Computed values

According to r²SCAN, ZnSnP₂ (space group #115) (+0.8% biaxial strain in the (001) plane) has an energy relative to the unstrained cell of 1.014 meV/atom and a mean in-plane stress, positive in tension of 0.937 GPa. At the PET-MAD-S 1.6 (machine-learned potential) level, YRh₂NiB (space group #123) (-2% uniaxial strain along [100]) shows an energy relative to the unstrained cell of 4.363 meV/atom and a uniaxial stress, positive in tension of -5.140 GPa. According to SevenNet-l3i5+D3(BJ) (machine-learned potential), Hg2Zn3Se4Te (space group R3m) (+1% biaxial strain in the (0001) plane, other dimensions held) has an energy relative to the unstrained cell of 1.914 meV/atom and a mean in-plane stress, positive in tension of 1.132 GPa. At the LDA level, Cs₂PbCl₂At₂ (space group #139) (+2% uniaxial strain along [110], other dimensions held) shows an energy relative to the unstrained cell of 1.854 meV/atom and a uniaxial stress, positive in tension of 0.700 GPa. According to PBEsol, Ag2CdSnSe4 (space group I-42m) (+1.5% biaxial strain in the (110) plane) has an energy relative to the unstrained cell of 2.738 meV/atom and a mean in-plane stress, positive in tension of 1.092 GPa. At the PET-OMat-S (machine-learned potential) level, Al₄P₃As (space group #38) (-3% biaxial strain in the (010) plane) shows an energy relative to the unstrained cell of 20.00 meV/atom and a mean in-plane stress, positive in tension of -5.024 GPa. According to MACE-MPA-0 (machine-learned potential), SrPdH₆ (space group #166) (-1.5% uniaxial strain along [0001]) has an energy relative to the unstrained cell of 0.301 meV/atom and a uniaxial stress, positive in tension of -0.609 GPa. At the LDA level, BiO₂ (space group #15) (+2% uniaxial strain along [001]) shows an energy relative to the unstrained cell of 2.067 meV/atom and a uniaxial stress, positive in tension of 2.404 GPa. At the PET-OMat-S (machine-learned potential) level, B2NP (space group P-4m2) (-2% biaxial strain in the (001) plane) shows an energy relative to the unstrained cell of 10.59 meV/atom and a mean in-plane stress, positive in tension of -9.986 GPa. At the PBEsol level, Cs₂GeF₂Cl₄ (space group #139) (+2% biaxial strain in the (001) plane) shows an energy relative to the unstrained cell of 0.881 meV/atom and a mean in-plane stress, positive in tension of 0.243 GPa. At the rVV10 level, AgAuCl₄ (space group #15) (+2% biaxial strain in the (001) plane) shows an energy relative to the unstrained cell of 1.062 meV/atom and a mean in-plane stress, positive in tension of 0.327 GPa. At the MACE-MPA-0 (machine-learned potential) level, Nb8AsP7 (space group Cmm2) (+0.8% biaxial strain in the (010) plane) shows an energy relative to the unstrained cell of 2.071 meV/atom and a mean in-plane stress, positive in tension of 2.608 GPa. At the r2SCAN+D3(BJ) level, 3R-InSe (-1.6% uniaxial strain along [11-20]) shows an energy relative to the unstrained cell of 1.496 meV/atom and a uniaxial stress, positive in tension of -1.004 GPa. According to BEEF-vdW, Mg2SSe (space group R-3m) (-3% biaxial strain in the (0001) plane, other dimensions held) has an energy relative to the unstrained cell of 19.46 meV/atom and a mean in-plane stress, positive in tension of -5.671 GPa. According to Stillinger-Weber (force field), zincblende CdS (+1% uniaxial strain along [110]) has an energy relative to the unstrained cell of 0.800 meV/atom and a uniaxial stress, positive in tension of 1.028 GPa. According to r²SCAN, InAl3N4 (space group P3m1) (+3% uniaxial strain along [0001], other dimensions held) has an energy relative to the unstrained cell of 11.74 meV/atom and a uniaxial stress, positive in tension of 10.91 GPa. At the r2SCAN+D4 level, NaAg₄Cl₅ (space group #139) (+1.5% uniaxial strain along [001]) shows an energy relative to the unstrained cell of 0.709 meV/atom and a uniaxial stress, positive in tension of 0.703 GPa. According to MS0, YSc₂InN₄ (space group #99) (+0.75% biaxial strain in the (001) plane) has an energy relative to the unstrained cell of -0.101 meV/atom and a mean in-plane stress, positive in tension of 2.393 GPa. At the r²SCAN level, Sr₃Sc₂O₆ (space group #139) (+1.2% biaxial strain in the (001) plane) shows an energy relative to the unstrained cell of 3.204 meV/atom and a mean in-plane stress, positive in tension of 2.802 GPa. According to Tersoff (force field), wurtzite GaAs (space group P63mc) (-3% biaxial strain in the (11-20) plane) has an energy relative to the unstrained cell of 16.93 meV/atom and a mean in-plane stress, positive in tension of -3.864 GPa. At the PET-OMat-S (machine-learned potential) level, MgCu2GeSe4 (space group I-42m) (+3% uniaxial strain along [001], other dimensions held) shows an energy relative to the unstrained cell of 4.772 meV/atom and a uniaxial stress, positive in tension of 2.155 GPa. According to MACE-MPA-0+D3(BJ) (machine-learned potential), InAlTe₃ (space group #11) (+1.2% shear strain between [010] and [001]) has an energy relative to the unstrained cell of 0.114 meV/atom and a shear stress of 0.093 GPa. At the r²SCAN level, CdZn₄O₅ (space group #160) (+2% biaxial strain in the (0001) plane) shows an energy relative to the unstrained cell of 6.357 meV/atom and a mean in-plane stress, positive in tension of 3.988 GPa. According to PBEsol+D3, Cs₂GeCl₅Br (space group #107) (+1.6% uniaxial strain along [110], other dimensions held) has an energy relative to the unstrained cell of 0.646 meV/atom and a uniaxial stress, positive in tension of 0.440 GPa.